r²SCAN+U predicts that double perovskite Sr$_{2}$NiWO$_{6}$ (I4/m) has a first moment of the normalized strontium partial phonon density of states of 127 cm^-1, a first moment of the normalized nickel partial phonon density of states of 228 cm^-1, a first moment of the normalized tungsten partial phonon density of states of 199 cm^-1 and a first moment of the normalized oxygen partial phonon density of states of 424 cm^-1. r²SCAN predicts that the barium cadmium germanide BaCd$_{2}$Ge$_{2}$ (I4/mmm) has a first moment of the normalized barium partial phonon density of states of 79 cm^-1, a first moment of the normalized cadmium partial phonon density of states of 88 cm^-1 and a first moment of the normalized germanium partial phonon density of states of 133 cm^-1. r²SCAN+U+rVV10 gives the manganese indium fluoride Mn$_{3}$In$_{2}$F$_{8}$ (C2/m) a first moment of the normalized manganese partial phonon density of states of 199 cm^-1, a first moment of the normalized indium partial phonon density of states of 74 cm^-1 and a first moment of the normalized fluorine partial phonon density of states of 243 cm^-1. r²SCAN predicts that fergusonite-type EuTaO4 has a first moment of the normalized europium partial phonon density of states of 141 cm^-1, a first moment of the normalized tantalum partial phonon density of states of 181 cm^-1 and a first moment of the normalized oxygen partial phonon density of states of 444 cm^-1.